Computed values

When the Ba-Ca-Sn compound BaCa2Sn4 in Immm, no. 71 is calculated with r2SCAN, the ΔHf is -0.68 eV/atom. When MoSe3 in Cmcm is calculated with LDA, the ΔHf is -0.02 eV/atom. We ran r2SCAN on the hafnium selenide HfSe in P63/mmc, no. 194 and found that its ΔHf is -1.21 eV/atom. We ran PET-OMat-S (machine-learned potential) on Co2MnPd in P4/nmm and found that its ΔHf is 0.03 eV/atom. When the mercury zinc sulfide Hg3ZnS4 in Amm2, no. 38 is calculated with PBEsol, the ΔHf is -0.31 eV/atom. When Ti2Co3Ga in R-3m is calculated with r2SCAN, the ΔHf is -0.26 eV/atom. We ran SevenNet-0 (machine-learned potential) on the bismuth indium selenide BiInSe2 in R-3m, no. 166 and found that its ΔHf is -0.39 eV/atom. When the Au-Ga compound Au2Ga in Fm-3m, no. 225 is calculated with PBEsol, the ΔHf is -0.12 eV/atom.